At the r²SCAN on HSE06 geometries level, the complex formed by interstitial N and interstitial O in 4H-SiC [P6₃mc] (4H polytype, charge +2, spin 1/2, about Cs symmetry, nucleus: Si with 4 C at 1.86 to 1.97 Å, 2.81 Å from the atom with the most spin, mean of 2 alike) (remark: the isotropic part lacks core polarization) shows an isotropic hyperfine interaction with the ²⁹Si nucleus of -45.9 MHz and an anisotropic HF interaction constant b for ²⁹Si (defined by A∥ = a + 2b) of -8.52 MHz.
At the PBEsol on HSE06 geometries level, the complex formed by Ge at a substitutional site and Zn at a substitutional site in Si (charge -1, spin 1/2, about Cs symmetry, nucleus: Si with 4 Si at 2.35 to 2.36 Å, 5.95 Å from the atom with the most spin, mean of 2 alike) (remark: sensitive to the k-mesh; the isotropic part lacks core polarization) shows an isotropic hyperfine interaction with the ²⁹Si nucleus of -10.4 MHz and an anisotropic HF interaction constant b for ²⁹Si (defined by A∥ = a + 2b) of -3.82 MHz.
At the DD-PBE0 on HSE06 geometries level, the complex formed by an O interstitial and an O interstitial in α-quartz SiO₂ (charge -1, spin 1/2, about C1 symmetry, nucleus: Si with 5 O at 1.63 to 1.97 Å, 2.72 Å from the atom with the most spin) (remark: the isotropic part lacks core polarization) shows an isotropic hyperfine interaction with the ²⁹Si nucleus of 6.28 MHz and an anisotropic HF interaction constant b for ²⁹Si (defined by A∥ = a + 2b) of -0.84 MHz.
At the PBEsol on HSE06 geometries level, the complex formed by C replacing N and interstitial H in β-Si₃N₄ [P6₃/m] (charge -1, spin 1/2, on the N site with 3 Si at a mean 1.74 Å, about Cs symmetry, nucleus: Si with 4 N at 1.70 to 1.73 Å, 3.12 Å from the atom with the most spin) (remark: this charge is never the stable one; the isotropic part lacks core polarization) shows an isotropic hyperfine interaction with the ²⁹Si nucleus of -129 MHz and an anisotropic HF interaction constant b for ²⁹Si (defined by A∥ = a + 2b) of -5.11 MHz.
At the HSE06 hybrid DFT level, Ti replacing Si in sinoite (Si₂N₂O) (charge -2, spin 1, about C1 symmetry, nucleus: Si with 1 O at 1.64 Å and 3 N at 1.65 to 1.75 Å, 3.07 Å from the atom with the most spin) (remark: this charge is never the stable one; the ground state is unsure; the isotropic part lacks core polarization) shows an isotropic hyperfine interaction with the ²⁹Si nucleus of -23.6 MHz and an anisotropic HF interaction constant b for ²⁹Si (defined by A∥ = a + 2b) of -0.82 MHz.